Calculated properties

| Formula | Symmetry | Functional | Remark | net magnetic moment μ [Bohr magnetons per atom] |
|---|---|---|---|---|
| FeMn | Pm3̄m, #221 | r²SCAN+SOC | doubtful | 2.49 |